Computed values

Task: estimate the r2SCAN result for Li₇W₅O₁₆ (space group Cm).
Answer: calculated band gap 0.0 eV

Task: estimate the r²SCAN+rVV10 result for K₂ThO₃ (space group C2/c).
Answer: calculated band gap 4.4 eV

Task: estimate the HSE06 result for Sr5Bi2Te2S6 (space group P-3m1).
Answer: calculated band gap 1.6 eV

Task: estimate the HSE06 result for Ba₈Ta₇TcO₁₆N₈ (space group P4mm).
Answer: calculated band gap 2.1 eV

Q: What does r²SCAN+U give for olivine-type MgMnGeO₄?
A: The calculated band gap is 2.4 eV.

Task: estimate the HSE06 result for Sr₃Sn₂Se₇ (space group P2₁/c).
Answer: calculated band gap 2.3 eV

Q: What does HSE06+D3 give for Bi2WO4(TeO3)2 (space group C2/c)?
A: The calculated band gap is 4.0 eV.

Task: estimate the HSE06 result for SrPt₄As₆ (space group C2/c).
Answer: calculated band gap 0.4 eV